Calculated properties

baddeleyite (ZrO2), Sc-vacancy pair (Sc_Zr–V_O), charge 0, spin 1/2, on the O site with 3 Zr at a mean 2.09 Å, about C1 symmetry, nucleus: Zr with 7 O at 2.06 to 2.27 Å, 3.4 Å from the atom with the most spin by HSE06 (remark: hardly checked against measurements for such a metal; much of the isotropic part may be the PAW potential's error; the isotropic part is numerically unsure by about 3 MHz; the orbital term is left out, and may be large; the isotropic part lacks core polarization) → isotropic ⁹¹Zr HFCC -8.74 MHz